DFT results

## Al₂Ga₅InN₈ (space group P-4m2, no. 115), oxygen-for-nitrogen substitution (O_N) (next to 1 Al and 3 Ga), 1 in every 16 substituted
r2SCAN+D4 results
remark: doubtful
ΔE_sub: -0.72 eV

## SnGe₄Si₇ (space group P3m1, no. 156)
DFT (r2SCAN) results
computed E_gap (HOMO-LUMO): 0.000 eV

## Al₃RhHf₂ (space group R-3m, no. 166), germanium-for-aluminum substitution (Ge_Al), Ge doping level: 8.33%
DFT (PBEsol) results
density of states within about 0.4 eV of the Fermi energy: 0.752 states/eV per atom

## CsHgFCl2 (space group P21/m), (010) surface, 9.0 Å film
sX-LDA results
remark: doubtful: the cells may differ in a second way, such as a distortion that only some of them made, so their differences needn't come from the stated change
computed energy band gap: 3.80 eV

## Al₄CuRu (space group P4/mmm, no. 123)
DFT (r2SCAN) results
lattice parameter a: 4.113 Å
c: 5.777 Å

## PtPd₅Y₂Si (space group Cm, no. 8)
PET-MAD-S 1.6 (machine-learned potential) results
volume: 17.6 Å³/atom

## AlCa₃O (space group Pm-3m, no. 221), tantalum-for-calcium substitution (Ta_Ca), 1 in every 24 substituted
HSE03+SOC results
remark: doubtful
density of states within about 0.4 eV of the Fermi energy: 0.361 states/eV per atom

## Ni₃CoVSi₇ (space group Amm2, no. 38), gallium-for-silicon substitution (Ga_Si) (site 3 of 5), 1 in every 14 substituted
DFT (r2SCAN) results
ΔE_sub: 0.13 eV

## Ga₄NiCa (space group Pmma, no. 51), (001) face, thickness t = 20.5 Å
hybrid DFT (HSE06) results
density of states within about 0.2 eV of the Fermi energy: 0.196 states/eV per atom

## Ir₃Ti (space group P6₃/mmc, no. 194), (10-11) face, thickness t = 9.6 Å
SG4 results
remark: doubtful: it includes the strain energy of another functional's geometry
E_surf: 3.29 J m⁻²

## AlTi₂HfN (space group Cmcm, no. 63), neutral vacant hafnium site (Va_Hf), 30-atom simulation cell, with respect to the elemental phases
DFT (r2SCAN) results
energy of formation: 3.91 eV

## FeCa₆N₅ (space group P6₃/mcm, no. 193)
DFT-LDA results
density of states within about 0.4 eV of the Fermi energy: 0.247 states/eV per atom
spin polarization near the Fermi level: 60.46 %
max. atomic spin moment ms: 2.217 μ_B

## ZrMg₁₄Ca (space group P-6m2, no. 187)
HSE12s results
density of states within about 0.4 eV of the Fermi energy: 0.472 states/eV per atom

## PtRh₂Ir (space group R-3m, no. 166)
hybrid DFT (HSE06) results
computed energy band gap: 0.00 eV

## Zr₅BN₄ (space group I4/m, no. 87), titanium-for-zirconium substitution (Ti_Zr) (next to 1 B and 5 N), 1 in every 15 substituted
DFT (PBEsol) results
ΔE_sub: 0.50 eV

## Bi₄SnSc₅ (space group I4/m, no. 87)
PET-MAD-S 1.6 (machine-learned potential) results
volume: 26.8 Å³/atom